DFT results

| crystal | space group | case | functional | remark | result |
|---|---|---|---|---|---|
| B2NP | P-6m2, hexagonal | under 2 GPa | LDA | - | m_h* (harmonic average over directions) 0.073 m_e |
| RbMgBi | P4/nmm, tetragonal | fixed KMgBi cell | GGA-PBEsol | - | m_h* (harmonic average over directions) 0.386 m_e; shear modulus (VRH average) 12.98 GPa; Young's modulus E in the Hill approximation 33.65 GPa; C11 55.30 GPa; C12 11.41 GPa |
| ordered W0.25Mo0.75S0.5Se1.5 | Cm, monoclinic | (100) biaxial strain, ε = -1.5% | GFN1-xTB (tight binding) | doubtful: it relaxed to a cell whose proportions differ from the given one's by over 8% | m_h* (harmonic average over directions) 0.976 m_e; energy relative to the unstrained structure 4.703 meV atom⁻¹; ⟨σ_∥⟩ (tension positive) -2.695 GPa |
| Ge2SbS2I3 | Cmcm, orthorhombic | under 1 GPa | rev-vdW-DF2 | doubtful | m_h* (harmonic average over directions) 1.394 m_e |
| K2RbBiCl6 | Fm-3m | at 3 GPa | LDA | - | m_h* (harmonic average over directions) 0.685 m_e |
| BeCd2ZnSe4 | Pmm2 | - | GGA-PBEsol | - | m_h* (harmonic average over directions) 0.232 m_e |
| Sn7ZnO8 | Cm | - | rev-vdW-DF2 | - | m_h* (harmonic average over directions) 2.426 m_e |
| ordered MgS0.5Se0.5 | P4/mmm, tetragonal | uniaxial [110] strain of +1.5%, laterally clamped | LDA | - | m_h* (harmonic average over directions) 0.389 m_e |
| ordered ScIn0.5Al0.5O3 | P-6m2, hexagonal | fixed Sc2GaAlO6 cell | mBJ | doubtful | m_h* (harmonic average over directions) 1.892 m_e |
| CaPbTi2O6 | I4mm, tetragonal | - | mBJ | - | m_h* (harmonic average over directions) 0.919 m_e |
| ordered Ba0.5Ca0.5TiO3 | P4/mmm, tetragonal | +0.5% [110] uniaxial strain | GGA-PBEsol | doubtful | m_h* (harmonic average over directions) 1.171 m_e |
| SrMgGe | F-43m, cubic | - | GGA-PBE | doubtful | m_h* (harmonic average over directions) 1.919 m_e |